When a pair of neutral Kr and Mo atoms in vacuum (lowest state found, classical two-body scattering using the repulsive portion of V(R), COM collision energy) is calculated with scalar-relativistic ωB97M-V (remark: not checked against measurements), the momentum-transfer cross section (at 100 eV) is 4.91 Å², the momentum-transfer cross section (at 300 eV) is 3.05 Å², the momentum-transfer cross section (at 1000 eV) is 1.61 Å² and the momentum-transfer cross section (at 3000 eV) is 0.842 Å².

When a pair of neutral Ar and La atoms in vacuum (lowest state found, classical two-body scattering using the repulsive portion of V(R), COM collision energy) is calculated with scalar-relativistic ωB97M-V (remark: not checked against measurements), the momentum-transfer cross section (at 100 eV) is 4.96 Å², the momentum-transfer cross section (at 300 eV) is 2.91 Å², the momentum-transfer cross section (at 1000 eV) is 1.43 Å² and the momentum-transfer cross section (at 3000 eV) is 0.703 Å².